{"formula": "gaseous AlCl(PH3)", "case": "name: chloro(phosphine)aluminium", "xc": "ωB97M-V//ωB97X-D3(BJ)", "Al 3s share of the orbital emptied by vertical ionization [%]": 56, "Cl 3p share of the orbital emptied by vertical ionization [%]": 16, "Al 3p share of the orbital emptied by vertical ionization [%]": 13, "P 3p share of the orbital emptied by vertical ionization [%]": 8, "root-mean-square radius of the orbital emptied by vertical ionization [Å]": 2.1}